We ran DFT-PBEsol on In2GaAlP4 in Cm and found that its lowest optical phonon at the zone centre (negative if imaginary) is 60.41 cm⁻¹.